formula  symmetry  method  G_Hill [GPa]  isotropic Young's modulus in the Voigt–Reuss–Hill (VRH) scheme [GPa]  maximum zone-centre phonon frequency ω_max of the modelled cell [cm⁻¹]  enthalpy of mixing ΔH_mix from the I4/mmm end members Ta2W3 and Ta2Nb3 [meV/atom]  isotropic Poisson ratio (VRH)  longitudinal sound speed in the polycrystalline material [km/s]
Ta4Nb3W3  Amm2, no. 38  PET-MAD-S 1.6 (machine-learned potential)  52.54  141.1  193.5  0.490  0.343  3.851